Ru growth on Ru(10-15) by thermal ALD with EBBDRu followed by H2O, doses: 10 Pa for 2 s then 100 Pa for 10 s, with 5 s purges, PhEt: ethylbenzene | a mean-field microkinetic model on r²SCAN+rVV10//rev-vdW-DF2 (worse than guessing on published processes) (remark: this model missed its lab check; every site acts as a step edge in the model; the precursor already loosens a ligand as it lands; the model has no sink for the precursor's carbon, so any that stays limits growth; no growth of Ru; that may be false, as this functional puts deposition too far uphill; not yet steady) | net Ru growth per cycle at 200 °C 0.073 atoms/nm²